{"compound": "monoclinic ZrO2", "system": "La_Zr-Cl_O, in its lowest form at each charge", "method": "r²SCAN", "remark": "not checked against measurements", "lowest diagonal component of the elastic dipole tensor in its principal axes, for charge state +2 and a Fermi level at the valence band edge (positive if it swells the crystal) [eV]": 16.1, "elastic dipole tensor, middle principal component, q = +2, E_F at VBM, positive if the defect expands the lattice [eV]": 28.2, "P_1 in the +2 charge state for E_F = E_v (elastic dipole principal values ordered P_1 ≥ P_2 ≥ P_3, positive for dilatation of the crystal) [eV]": 30.9}